Calculated properties

Q: What does r2SCAN+U give for ZnCr2O4 in Fd-3m?
A: The max. phonon frequency is 704 cm^-1, the highest longitudinal-optic mode frequency at the Brillouin zone centre is 689 cm^-1, the average phonon frequency is 404 cm^-1, the Debye temperature Θ_D based on the mean phonon frequency ⟨ω⟩ is 775 K, the maximum phonon gap is 8 cm^-1 and the zero-point energy (ZPE) is 75.1 meV atom⁻¹.

Task: estimate the r2SCAN+U result for VIn2MgF6 in Fm-3m, No. 225.
Answer: max. phonon frequency 483 cm^-1, highest longitudinal-optic mode frequency at the Brillouin zone centre 478 cm^-1, average phonon frequency 206 cm^-1, Debye temperature Θ_D based on the mean phonon frequency ⟨ω⟩ 396 K, maximum phonon gap 18 cm^-1 and zero-point energy (ZPE) 38.4 meV atom⁻¹